Calculated properties

Task: estimate the linear response in r2SCAN result for ScCu2Al [Fm-3m].
Answer: electron-phonon coupling λ 0.30

Q: What does linear response in PBEsol give for tetragonal OsSc2 [I4/mmm, #139]?
A: The electron-phonon coupling λ is 0.11.